Calculated properties

crystal & space group & theory & result \\
\hline
CaRuGa2 & Pnma & r2SCAN meta-GGA & first-neighbor distance r(Ru–Ga) 2.53 Å; first-neighbor distance r(Ca–Ru) 2.87 Å \\
Y3Mg3PdAg2 & P-62m, No. 189 & r2SCAN meta-GGA & elastic tensor component C11 86.0 GPa; elastic tensor component C12 51.0 GPa; elastic tensor component C13 59.8 GPa; elastic tensor component C33 76.3 GPa; elastic tensor component C44 27.1 GPa \\
AgNiCo2F8 & Cmmm, No. 65 & r2SCAN+U & electron density-of-states effective mass 3.1 mₑ; electron effective density of states (Nc) at 300 K 1.3e+20 cm^-3; energy separation to the next conduction band of the same spin 3.37 eV; mh* 5.1 mₑ; hole DOS effective mass 8.9 mₑ; effective density of states in the valence band at 300 K 6.7e+20 cm^-3 \\
PtAg3 & P-6m2, No. 187 & r2SCAN meta-GGA & average Bader charge of Pt -0.25 e; average Bader charge of Ag 0.08 e \\
Cr3MnNi12 & P4/mmm, No. 123 & r2SCAN meta-GGA & local magnetic moment on Mn 3.57 Bohr magnetons \\
BaWO3(SeO3) & P2_1/c, No. 14 & r2SCAN meta-GGA & electron effective mass me* along the b direction 1.2 mₑ; conduction-band effective mass 17° off the bc-plane normal 2.9 mₑ; effective mass of electrons at an angle of 17° to the crystallographic c axis 6.7 mₑ \\
LaNiZn2Ga & Imm2, No. 44 & r2SCAN meta-GGA & elastic shear modulus 17.1 GPa; E 48.1 GPa; Poisson ratio 0.41; D_calc 7.18 g cm⁻³; bulk modulus 86.3 GPa; universal anisotropy index A^U 14 \\
NaTl2HoI6 & R3, No. 146 & r2SCAN+rVV10 & electron effective mass 1.80 mₑ \\